With DSH, we obtain for a neutral Mg-on-Cd antisite in MgCd2SnO4 (Amm2) (periodic cell with 32 atoms) a computed E_gap (HOMO-LUMO) of 1.661 eV.
With PET-OMat-S (machine-learned potential), we obtain for Cu2RhSe4 (P2/m) a bulk modulus B of 71 GPa.
Calculations on the BaCa2Au2 (100) surface (I4/mmm) (7.2 Å thick film) with SevenNet-0 (machine-learned potential) yield a surface energy γ of 0.3 J/m^2.
With r2SCAN, we obtain for HfAu (Pmma) a bulk modulus B of 138 GPa.